Simulation summary

Q: What does DFT-r2SCAN give for Cl-decorated O vacancy near the interface of amorphous SiO2 on amorphous InGaZnO4 (interface model 2) (d_int = 1.7 Å (in a-SiO2, from interface #1)) (remark: one site in one model; includes a wider rearrangement of the stack; a nearby site is lower; a lower state of another sort isn't counted; not checked against measurements)?
A: The dissociation energy for release of a free Cl atom, EF = E_VBM of a-InGaZnO4 is 3.07 eV and the energy released on binding a free Cl atom, with the Fermi level at mid-gap of amorphous InGaZnO4 is 3.83 eV.

Q: What does ωB97M-V/SMD//B3LYP-D4 give for HF-induced splitting of Ti(OH)2F-OTi(OH)3 (TiO2 model cluster) at its Ti–O bond under aqueous conditions (1 M etchant, 3 more waters treated explicitly, bond from the metal to the incoming group forms first) (remark: this method missed its lab check; includes the metal's uptake of water; the metal may hold too few waters; forms with a further bridge, which can be much lower, were left out)?
A: The electronic energy of the reactant complex relative to the isolated reactants is -72.6 kJ/mol, the Eel(TS1) − Eel(separated reactants) for Ti–F bond formation with H transfer is -56.7 kJ/mol, the ΔE_elec of Int1 (incoming non-aqua ligand coordinated to the metal, bond not yet cleaved) relative to infinitely separated reactants is -111.1 kJ/mol, the electronic energy of TS2 (H transfer) relative to the separated reactants is -67.6 kJ/mol, the second-intermediate electronic energy (bond not yet cleaved, incoming non-water group coordinated to the metal, zero at infinitely separated reactants) is -84.3 kJ/mol and the electronic energy of TS3 (Ti-O bond cleavage) relative to the separated reactants is -46.5 kJ/mol.

Q: What does r2SCAN+rVV10 give for H2O adsorbed on a full inhibitor layer of acetylacetone (enol) (bound by Hacac + OH* → C5H7O2* + H2O; 2.8 per nm²) on native oxide of Co metal (wurtzite CoO(0001) model, 5.7 bridging OH groups per nm²) (lateral cell area: 1.40 nm²) (remark: this method missed its lab check on layers' densities and losses; includes a rearrangement of the surface)?
A: The energy change on adsorption of the intact molecule (negative if bound) is -1.06 eV.

Q: What does DFT-PBEsol give for the band of the Si-H stretch of SiH bonded to three Si (the higher in wavenumber of 2 such; 2 modes per cell) at the reacting site after the step Si-H* + Hf(NEtMe)4 → Si-Hf(NEtMe)3* + HNEtMe on Si(111), with one H on each top Si atom (1.2 nm² cell) (remark: not checked against measurements; the product may have lower forms)?
A: The IR intensity per cell from the dynamic dipole normal to the surface is 15 km/mol.